When V2PdSi2 [Immm] is calculated with r2SCAN, the volume is 13.6 Å³/atom.